Computed values

At the DFT-HSE06 level, V(Ca)-mediated Zn(Ca) diffusion in fluorite CaF2 (path: the lowest for long-range travel, charge -2) (remark: a rival form or path lies close; not checked against measurements) shows an activation volume for migration (positive when the barrier increases with pressure) of 13.3 Å3, a lowest slope of migration energy vs. tensile biaxial strain in the (001) plane among hop orientations of -164 meV/%, a strain derivative of the migration barrier for biaxial strain in the (001) plane (tensile positive), maximum over orientations of -34 meV/%, a (∂E_m/∂ε)_min over orientations, uniaxial stress along [110], tension positive of -71 meV/% and a largest (most positive) strain coefficient of the migration energy among orientations, under uniaxial tension along [110] of 43 meV/%.
According to RPBE, V(Ni)-mediated Ta(Ni) diffusion in Ni (path: the lowest for long-range travel) (remark: this method missed its lab check) has an activation volume for migration (positive when the barrier increases with pressure) of 2.1 Å3, a lowest slope of migration energy vs. tensile biaxial strain in the (111) plane among hop orientations of -46 meV/%, a strain derivative of the migration barrier for biaxial strain in the (111) plane (tensile positive), maximum over orientations of -22 meV/%, a (∂E_m/∂ε)_min over orientations, uniaxial stress along [100], tension positive of -84 meV/% and a largest (most positive) strain coefficient of the migration energy among orientations, under uniaxial tension along [100] of 46 meV/%.
At the DD-r2SCAN level, N migration by the interstitial mechanism in Cu2O in Pn-3m (path: the lowest for long-range travel, charge +1) (remark: a rival form or path lies close; not checked against measurements) shows an activation volume for migration (positive when the barrier increases with pressure) of -4.8 Å3.
At the DFT-HSE06 level, V(In)-mediated Sc(In) diffusion in bixbyite In2O3 (path: the lowest for long-range travel, charge -3) (remark: a rival form or path lies close; not checked against measurements) shows an activation volume for migration (positive when the barrier increases with pressure) of 2.8 Å3, a lowest slope of migration energy vs. tensile biaxial strain in the (001) plane among hop orientations of -128 meV/%, a strain derivative of the migration barrier for biaxial strain in the (001) plane (tensile positive), maximum over orientations of 109 meV/%, a (∂E_m/∂ε)_min over orientations, uniaxial stress along [110], tension positive of -45 meV/% and a largest (most positive) strain coefficient of the migration energy among orientations, under uniaxial tension along [110] of 62 meV/%.